Simulation summary

* TiWN₂ (space group P-6m2, no. 187), (11-20) face, slab thickness = 7.1 Å: GGA-PBEsol work function Φ 4.33 eV
* δ-TiH2 (space group Fm-3m), (111) surface, 7.7 Å film: GGA-PBE work function Φ 4.15 eV
* CdI2-type FeBr₂, freestanding sheet, 1L nanosheet: DFT-LDA work function Φ 5.14 eV
* CdO (space group Fm-3m, no. 225), (110) face, slab thickness = 20.3 Å: rSCAN work function Φ 5.12 eV
* TiSnS₄ (space group C2/m, no. 12), freestanding sheet, 1L nanosheet: GGA-PBE work function Φ 6.28 eV
* CuZn (space group R-3m, no. 166), (11-20) face, slab thickness = 5.3 Å: r2SCAN meta-GGA work function Φ 4.29 eV
* TaNbSi, (11-20) film, about 8 Å thick, with Ge for the outermost Si: GGA-PBE work function Φ 4.21 eV
* VC (space group P-6m2, no. 187), (11-20) face, slab thickness = 7.0 Å: GGA-PBEsol work function Φ 3.83 eV [experiment: VC (Fm-3m): work function = 3.85 eV (298 K)]
* HfMoSi (space group Pnma, no. 62), (001) face, slab thickness = 8.1 Å: GGA-PBEsol work function Φ 4.37 eV
* TiGeSi (space group C2/c, no. 15), (001) face, slab thickness = 8.6 Å: GGA-PBEsol work function Φ 3.94 eV
* Zr₄TaC₅ (space group I4/mmm, no. 139), (110) face, slab thickness = 9.2 Å: rev-vdW-DF2 work function Φ 4.06 eV
* CoNiGeSi (space group Pmc2₁, no. 26), (010) face, slab thickness = 11.8 Å: GGA-PBEsol work function Φ 4.37 eV